When Hg_Zr in m-zirconia (spin-polarized, total moment 0 μB at charge state 0 and 1 μB at charge state -1, not the lowest-energy structure but a metastable one at charge state -1) is calculated with HSE06 (remark: one charge is never the lowest (negative U); such energies were too low in their lab check), the vertical photoionisation energy for electron release from charge state -1 is 2.71 eV.
We ran DD-r2SCAN on Ir_Hf in baddeleyite-type hafnium oxide (spin magnetic moments of 0 and 1 μB in charge states -1 and -2, respectively) (remark: a lower electronic state was found; one charge is never the lowest (negative U); such values missed their lab check) and found that its vertical photoionisation energy for electron release from charge state -2 is 4.80 eV.
We ran HSE06 on the V_O-H_i associate in β-gallium oxide (3-coordinate O site, mean O–Ga bond length 1.91 Å, spin-only moments 0 μB (charge +3) and 1 μB (charge +2), charge +3 in a higher-lying local minimum) (remark: it has rearranged away from the named sites; one charge is never the lowest (negative U); the pair isn't bound at some charges; such energies were too low in their lab check) and found that its vertical photoionisation energy for electron release from charge state +2 is 3.75 eV.
We ran HSE06 on P on O's site in InGaZnO4 (P2/m) (with its cations ordered, on the O site with 3 In + 1 Zn neighbours at a mean 2.12 Å, net spin 1 μB at charge +4 and 0 μB at charge +3) (remark: it has rearranged away from the named sites; one charge is never the lowest (negative U); an unsure charge correction; such energies were too low in their lab check) and found that its vertical photoionisation energy for electron release from charge state +3 is 2.40 eV and its vertical emission energy for radiative hole capture at charge state +3 is 0.62 eV.
We ran r2SCAN on Hf on Si's site next to a vacancy of O in alpha-quartz SiO2 (P3221) (net spin 0 μB at charge 0 and 1 μB at charge -1) (remark: the same atoms are lower as another defect; such energies were too low in their lab check) and found that its vertical photoionisation energy for electron release from charge state -1 is 1.50 eV and its vertical emission energy for radiative hole capture at charge state -1 is 5.11 eV.
We ran r2SCAN on the Pt_Si-Na_i associate in c-silicon (spin magnetic moments of 1 and 0 μB in charge states 0 and -1, respectively) (remark: the spin is unsure; such energies were too low in their lab check) and found that its vertical photoionisation energy for electron release from charge state -1 is 0.19 eV and its vertical emission energy for radiative hole capture at charge state -1 is 0.59 eV.
We ran HSE06 on interstitial C in 4H-SiC (P63mc) (net spin 2 μB at charge 0 and 1 μB at charge -1, in a metastable form at charge 0) (remark: such energies were too low in their lab check) and found that its vertical photoionisation energy for electron release from charge state -1 is 1.74 eV and its vertical emission energy for radiative hole capture at charge state -1 is 1.40 eV.